1. La2Ru3CoGa4 (space group P-4m2): PET-OMat-S (machine-learned potential) mean atomic volume 19 Å^3/atom